DFT results

- zinc-blende SiGe (F4̄3m): DFT (LDA) E_form 0.0 eV atom⁻¹
- ZrPtS₂Se₂ (P3̄m1): PBE+D3(BJ) density of states N(E) averaged over approximately EF ± 0.4 eV 0.153 states/eV per atom, GH 32.81 GPa, Hill Young's modulus EH 79.37 GPa, elastic modulus C11 147.4 GPa, elastic modulus C12 37.21 GPa, elastic modulus C13 17.21 GPa